formula & space group & case & functional & result \\
\hline
anti-NiAs-type niobium nitride & - & under 8 GPa & DFT (PBEsol) & basal-plane ρλ 23.56 10⁻¹⁶ Ω m²; ρλ figure of merit for c-axis transport 15.78 10⁻¹⁶ Ω m² \\
Ti$_2$CuRu & P4/mmm & in the unit cell of RuCuAl$_2$ & DFT (PBEsol) & basal-plane ρλ 9.847 10⁻¹⁶ Ω m²; ρλ figure of merit for c-axis transport 7.323 10⁻¹⁶ Ω m² \\
hexagonal close-packed yttrium & - & - & DFT (PBE) & basal-plane ρλ 15.18 10⁻¹⁶ Ω m²; ρλ figure of merit for c-axis transport 6.386 10⁻¹⁶ Ω m² \\
anti-CdI2-type tantalum hemicarbide & - & - & r2SCAN meta-GGA & basal-plane ρλ 24.07 10⁻¹⁶ Ω m²; ρλ figure of merit for c-axis transport 19.66 10⁻¹⁶ Ω m² \\
γ-molybdenum monocarbide & P$\bar{6}$m2 & - & r2SCAN meta-GGA & basal-plane ρλ 16.15 10⁻¹⁶ Ω m²; ρλ figure of merit for c-axis transport 20.09 10⁻¹⁶ Ω m² \\
CaC2-type LuC2 & I4/mmm & - & r2SCAN meta-GGA & basal-plane ρλ 11.38 10⁻¹⁶ Ω m²; ρλ figure of merit for c-axis transport 7.658 10⁻¹⁶ Ω m² \\
NbTi$_2$CN$_2$ & I4/mmm & - & DFT (PBEsol) & basal-plane ρλ 6.545 10⁻¹⁶ Ω m²; ρλ figure of merit for c-axis transport 17.28 10⁻¹⁶ Ω m²; ν (Hill average) 0.224; polycrystalline longitudinal sound velocity 9.523 km/s; polycrystalline shear wave velocity 5.679 km/s; elastic-constant Debye temperature T$_D$ 870.6 K \\
hafnium trialuminide (HfAl$_3$) & I4/mmm & in the unit cell of TiAl$_3$ & DFT (PBEsol) & basal-plane ρλ 14.30 10⁻¹⁶ Ω m²; ρλ figure of merit for c-axis transport 14.71 10⁻¹⁶ Ω m² \\
dibarium nitride (Ba$_2$N) & R$\bar{3}$m & (0001)-plane biaxial strain: +1% & DFT (PBEsol) & basal-plane ρλ 23.29 10⁻¹⁶ Ω m²; ρλ figure of merit for c-axis transport 78.65 10⁻¹⁶ Ω m²; elastic strain energy 1.114 meV/atom; average in-plane stress (tensile positive) 0.612 GPa \\
CuPt$_3$ & P$\bar{6}$m2 & - & DFT (PBEsol) & basal-plane ρλ 4.794 10⁻¹⁶ Ω m²; ρλ figure of merit for c-axis transport 7.836 10⁻¹⁶ Ω m² \\
ruthenium aluminide (RuAl) & P$\bar{6}$m2 & in the unit cell of RuCu & DFT (PBEsol) & basal-plane ρλ 7.351 10⁻¹⁶ Ω m²; ρλ figure of merit for c-axis transport 3.992 10⁻¹⁶ Ω m² \\
titanium (Ti) & Fm$\bar{3}$m & (111)-plane biaxial strain: -0.8% & DFT (PBE) & basal-plane ρλ 5.508 10⁻¹⁶ Ω m²; ρλ figure of merit for c-axis transport 5.293 10⁻¹⁶ Ω m²; elastic strain energy 1.349 meV/atom; average in-plane stress (tensile positive) -1.782 GPa \\
PtTe & P$\bar{6}$m2 & in the unit cell of ZrTe & r2SCAN meta-GGA & basal-plane ρλ 10.77 10⁻¹⁶ Ω m²; ρλ figure of merit for c-axis transport 7.821 10⁻¹⁶ Ω m² \\
Ge$_2$O & P$\bar{3}$m1 & - & DFT (PBEsol) & basal-plane ρλ 6.755 10⁻¹⁶ Ω m²; ρλ figure of merit for c-axis transport 9.309 10⁻¹⁶ Ω m² \\
CdI2-type palladium ditelluride & - & - & r2SCAN meta-GGA & basal-plane ρλ 13.54 10⁻¹⁶ Ω m²; ρλ figure of merit for c-axis transport 15.70 10⁻¹⁶ Ω m² \\
W$_3$Ti & P4/mmm & - & r2SCAN meta-GGA & basal-plane ρλ 6.834 10⁻¹⁶ Ω m²; ρλ figure of merit for c-axis transport 7.940 10⁻¹⁶ Ω m² \\
α-molybdenum diboride & P6/mmm & under 12 GPa & DFT (PBEsol) & basal-plane ρλ 5.401 10⁻¹⁶ Ω m²; ρλ figure of merit for c-axis transport 4.363 10⁻¹⁶ Ω m² \\
Ag2O & P-3m1 & on the lattice of Ti2O & r2SCAN meta-GGA & basal-plane ρλ 9.559 10⁻¹⁶ Ω m²; ρλ figure of merit for c-axis transport 9.113 10⁻¹⁶ Ω m² \\
iridium (Ir) & - & under uniaxial strain of +2.4% in the [001] direction & DFT (PBE) & basal-plane ρλ 3.833 10⁻¹⁶ Ω m²; ρλ figure of merit for c-axis transport 3.597 10⁻¹⁶ Ω m²; elastic strain energy 11.34 meV/atom; uniaxial stress σ (positive in tension) 10.12 GPa \\
Ti$_3$Ag & I4/mmm & in the unit cell of AgAl$_3$ & DFT (PBEsol) & basal-plane ρλ 9.213 10⁻¹⁶ Ω m²; ρλ figure of merit for c-axis transport 13.20 10⁻¹⁶ Ω m² \\
rock-salt lanthanum monosulfide & Fm$\bar{3}$m & (001)-plane biaxial strain: -2.4%, cell clamped out of plane & DFT (PBE) & basal-plane ρλ 10.76 10⁻¹⁶ Ω m²; ρλ figure of merit for c-axis transport 11.59 10⁻¹⁶ Ω m²; elastic strain energy 22.44 meV/atom; average in-plane stress (tensile positive) -6.190 GPa \\
B2 MgAu & Pm-3m & -0.8% uniaxial strain along [001] & DFT (PBEsol) & basal-plane ρλ 8.730 10⁻¹⁶ Ω m²; ρλ figure of merit for c-axis transport 8.761 10⁻¹⁶ Ω m²; elastic strain energy -0.230 meV/atom; uniaxial stress σ (positive in tension) 0.274 GPa \\
Al$_3$CuCo & P3m1 & - & DFT (PBEsol) & basal-plane ρλ 13.18 10⁻¹⁶ Ω m²; ρλ figure of merit for c-axis transport 24.42 10⁻¹⁶ Ω m²; ν (Hill average) 0.231; polycrystalline longitudinal sound velocity 7.160 km/s; polycrystalline shear wave velocity 4.234 km/s; elastic-constant Debye temperature T$_D$ 581.9 K \\
niccolite (nickel arsenide) & - & - & DFT (PBEsol) & basal-plane ρλ 8.168 10⁻¹⁶ Ω m²; ρλ figure of merit for c-axis transport 7.546 10⁻¹⁶ Ω m² \\